formula  space group  functional  result
hexagonal Na1 Nb1 Se2  P6$_{3}$/mmc  HSE06  calculated minimum direct band gap 1.52 eV; calculated band gap including spin-orbit coupling 1.00 eV
Ca3Dy2O6  C2/m  r2SCAN  mean atomic volume 14.9 Å³/atom